DFT results

Q: What does PBE give for orthorhombic InAl₂P₃ (space group Pmm2) (-2.4% equibiaxial strain in (010))?
A: The d_max from Al to its first coordination shell is 2.400 angstrom and the (010) out-of-plane strain is 1.645 %.